Simulation summary

Crystal; Symmetry; System; Method; Remark; Result
4H-SiC; -; C interstitial (Cᵢ), net spin 0 μB at charge +2 and 1 μB at charge +1; DD-r2SCAN + one-dimensional multiphonon theory with HSE06 coupling; such values missed their lab check badly, and real capture can be far faster; hole capture cross-section σ_p at 300 K via direct multiphonon emission, defect charge q = +1 before capture 3.3e-19 cm²
monoclinic HfO₂; #14; O interstitial (Oᵢ), net spin 1 μB at charge -1 and 0 μB at charge -2; r2SCAN + one-dimensional multiphonon theory with HSE06 coupling; "one charge is never the lowest (negative U); from an extrapolated curve; such values missed their lab check badly, and real capture can be far faster"; σ_n(T = 300 K) for direct multiphonon capture of an electron at a defect of charge -1 1.3e-20 cm²
hexagonal GaN; -; K substitutional on Ga (KGa), net spin 2 μB at charge 0 and 1 μB at charge -1; r2SCAN + one-dimensional multiphonon theory with HSE06 coupling; "the spin is unsure; from an extrapolated curve; other routes probably dominate; such values missed their lab check badly, and real capture can be far faster"; hole capture cross-section σ_p at 300 K via direct multiphonon emission, defect charge q = -1 before capture 1.6e-15 cm²